First-principles data

ωB97M-V/SMD//B3LYP-D4 predicts that the aqueous oxidation of the Si-Si bond of SiH2(SiH3)-SiH3 (a cluster model of silicon) by HO2⁻ (4 further explicit waters, etchant at 1 mol/L, multistep oxidation) (remark: this method missed its lab check) has an E_elec(RC) rel. to isolated reactants of -21.1 kJ mol⁻¹, a ΔE‡_el (separated reactants → TS1, Si-O bond formation) of -23.3 kJ mol⁻¹, an E(Int) − E(separated reactants), bond intact of -35.0 kJ mol⁻¹, a ΔEel of the second saddle point vs. separated reactants, Si-O forms, Si-Si breaks, O-O breaks and H transfer of 6.9 kJ mol⁻¹ and an electronic energy of the product complex relative to the isolated reactants of -551.0 kJ mol⁻¹.